Calculated properties

We ran DFT-PBEsol on Ge7Se6Te (C2/m) and found that its formation energy is -0.21 eV per atom.